Computed values

crystal	space group	functional	result
CaYAgTeSe2	Cmcm	r2SCAN+rVV10	conduction-band density-of-states effective mass 1.3 m_e; CB effective density of states at 300 K 3.8e+19 per cm³; energy separation to the next conduction band 0.08 eV; effective hole mass 0.55 m_e; m*_DOS,h 1.2 m_e; effective density of states in the valence band at 300 K 3.1e+19 per cm³
InHf4S8	R-3m	r2SCAN+rVV10	density of states at the Fermi level with spin-orbit coupling 0.31 per eV per atom
PdPt2AuO6	Cmmm	r²SCAN	Pd–O nearest-neighbor distance 1.99 Å; Pt–O nearest-neighbor distance 2.02 Å; Au–O nearest-neighbor distance 2.28 Å
barium platinum antimonide Ba3Pt2Sb4	C2/m	r2SCAN+rVV10	density of states at the Fermi level with spin-orbit coupling 0.38 per eV per atom